We ran r²SCAN on tetragonal MgGeSb2 (space group I-42d, no. 122) and found that its incompressibility is 45 GPa.
We ran r2SCAN+rVV10 on an orthorhombic Cu2CdSiTe2S2(010) slab (space group Fmm2, no. 42) and found that its surface energy γ is 0.65 J m⁻².
When the (30-31) face of hexagonal Zr2Si (dizirconium silicide) (space group P-62m, no. 189) is calculated with r²SCAN, the surface energy γ is 2.10 J m⁻².
When Ru16AuSi15 (space group Fm-3m) is calculated with r²SCAN, the magnetic moment is 0.00 μ_B/atom.
Experiment gives Fe2O3 (α, corundum, R-3c) an ordered moment of 5 μB (for Fe, approximate, neutron diffraction). Experiment gives Fe2O3 (γ, spinel, Fd-3m) a saturation magnetisation of 0.52 T (293 K). We ran r2SCAN+U+rVV10 on CaIrO3-type ferric oxide and found that its largest local moment is 3.92 μB, its magnetization is 0.00 T and its ferromagnetic stabilization energy relative to the lowest competing magnetic order is -178 meV per magnetic atom.
When an orthorhombic Zr3TlO(001) slab (space group Cmcm, no. 63) is calculated with r²SCAN, the surface energy γ is 1.56 J m⁻².
We ran r²SCAN on orthorhombic SrSn2O3 (space group Pnma, no. 62) and found that its magnetic moment is 0.00 μ_B/atom.
When the (010) surface of Pb2CdO2Br2 (space group C2/m) is calculated with r²SCAN, the r2SCAN E_ads(NH3, molecular) is -0.73 eV.
We ran r²SCAN on orthorhombic FeCo2Al8 (space group Immm, no. 71) and found that its magnetic moment is 0.00 μ_B/atom.
We ran r²SCAN on a trigonal Ta4Nb2W3(11-20) slab (space group P-3m1, no. 164) and found that its surface energy γ is 2.75 J m⁻².
We ran r2SCAN+rVV10 on monoclinic Y2IrO6 (space group P2_1/c, no. 14) and found that its formation enthalpy is -2.52 eV per atom.
When a cubic ScW24Mo7(111) slab (space group Fm-3m, no. 225) is calculated with r²SCAN, the surface energy γ is 3.41 J m⁻².